{"formula": "orthorhombic Li3Si", "sg": "Cmmm", "xc": "DFT-PBE", "mean atomic volume [Å^3/atom]": 16.3}
{"formula": "rhombohedral Sc2Ti3CH2", "sg": "R-3m", "xc": "DFT-PBEsol", "mean atomic volume [Å^3/atom]": 13.4}